| Formula | Space group | System | Functional | Remark | Median photon energy of the optical transitions [eV] |
|---|---|---|---|---|---|
| Cs3TlK4S4 | Pm, no. 6 | - | PBEsol | - | 4.931 |
| Lu4Te3SO3 | C2, no. 5 | - | PBEsol | doubtful: the k-mesh, or the interpolation on it, may be too coarse | 1.671 |
| CaGe2O5 | P-1, no. 2 | - | TASK | - | 12.18 |
| CaPb3Mo2O10 | Pmm2, no. 25 | - | r2SCAN+rVV10 | - | 6.593 |
| K2Li2TiS4 | P1, no. 1 | - | PBEsol | - | 4.703 |
| ordered Ge1.5Si1.5N4 | P-6, no. 174 | Hf_Ge defect, site fraction 1/6 | r2SCAN | - | 9.358 |
| CuGaBr4 | C2, no. 5 | - | revM06 | - | 11.10 |
| LaBiO2I2 | P4mm, no. 99 | - | GW (G₀W₀@r2SCAN) | - | 6.838 |